Compound & System & Method & Remark & Result \\
\hline
a-In–Ga–Zn–O with cation ratio In:Ga:Zn = 3:2:1 & O atom (bonded to 2 In and 1 Ga; 3.01 Å from the defect) at an O vacancy (charge 0; the missing O was bonded to 2 In, 1 Ga and 1 Zn; nearest metals Zn at 1.5 Å, Ga at 1.7 Å, In at 2.2 Å, In at 2.7 Å and In at 3.2 Å) & r2SCAN & such values missed their lab check; a learned potential made the glass & ¹⁷O quadrupole coupling C_Q (eQV_zz/h) 3.01 MHz; electric field gradient asymmetry parameter 0.67 \\
a-In–Ga–Zn–O with cation ratio In:Ga:Zn = 2:1:3 & O atom (bonded to 2 Ga and 1 Zn; 3.52 Å from the defect) at interstitial H (charge -1; as H on metal; nearest metals Zn at 1.7 Å, Ga at 1.8 Å, In at 2.6 Å, Ga at 3.0 Å and Zn at 3.0 Å) & HSE06 on r2SCAN geometries & such values missed their lab check; a learned potential made the glass; usually not the lowest form at this charge & ¹⁷O quadrupole coupling C_Q (eQV_zz/h) 4.07 MHz \\
a-In–Ga–Zn–O with cation ratio In:Ga:Zn = 3:1:1 & O atom (bonded to 2 In and 2 Zn; 2.41 Å from the defect) at an O vacancy with one H 2.8 Å away (charge -1; as H on metal; the missing O was bonded to 3 In; the metals nearest to the vacant site are In at 1.6 Å, In at 1.8 Å, In at 2.3 Å, In at 3.2 Å and Ga at 3.6 Å) & r2SCAN & such values missed their lab check; a learned potential made the glass; it may ionize in a larger cell; metals trap two of the electrons, and in HSE06 such forms are almost never as stable as charge +1; the sign means little, as η is near 1 & ¹⁷O quadrupole coupling C_Q (eQV_zz/h) 2.44 MHz; electric field gradient asymmetry parameter 0.90 \\
amorphous indium gallium oxide with an atomic In:Ga ratio of 2:1 & O atom (bonded to 3 In and 1 Ga; 3.52 Å from the defect) at interstitial H (charge -1; as a hydroxyl; nearest metals Ga at 2.5 Å, In at 2.7 Å, In at 2.8 Å, In at 3.0 Å and In at 3.1 Å) & LAK on r2SCAN geometries & such values missed their lab check; a learned potential made the glass; it may ionize in a larger cell; metals trap two of the electrons, and in HSE06 such forms are almost never as stable as charge +1; includes a lasting rearrangement of the glass & ¹⁷O quadrupole coupling C_Q (eQV_zz/h) -3.15 MHz \\
a-InGaZnO$_{4}$ at a low density of 5.24 g/cm³ & O atom (bonded to 2 In and 2 Zn; 2.69 Å from the defect) at an O vacancy with one H 2.4 Å away (charge -1; as H on metal; the missing O was bonded to 1 Ga and 2 Zn; the metals nearest to the vacant site are Zn at 1.5 Å, Ga at 1.6 Å, Zn at 1.6 Å, Zn at 3.5 Å and Ga at 3.6 Å) & HSE06 on r2SCAN geometries & such values missed their lab check; a learned potential made the glass; metals trap two of the electrons, and in HSE06 such forms are almost never as stable as charge +1 & ¹⁷O quadrupole coupling C_Q (eQV_zz/h) -1.60 MHz \\
amorphous In-Ga-Zn oxide (In:Ga:Zn = 1:4:1) & O atom (bonded to 1 In and 3 Ga at 1.82 to 2.34 Å), defect-free, quenched sample 3 & LAK on r2SCAN geometries & such values missed their lab check; a learned potential made the glass & ¹⁷O quadrupole coupling C_Q (eQV_zz/h) -3.50 MHz \\
amorphous In-Ga oxide (In:Ga = 1:5) & O atom (bonded to 1 In and 2 Ga at 1.86 to 2.13 Å), defect-free, quenched sample 8 & LAK on r2SCAN geometries & such values missed their lab check; a learned potential made the glass & ¹⁷O quadrupole coupling C_Q (eQV_zz/h) 3.55 MHz \\
amorphous indium gallium oxide with an atomic In:Ga ratio of 3:1 & O atom (bonded to 3 In at 2.04 to 2.14 Å), sample 6, generated by quenching, no defect introduced & LAK on r2SCAN geometries & such values missed their lab check; a learned potential made the glass & ¹⁷O quadrupole coupling C_Q (eQV_zz/h) 4.64 MHz \\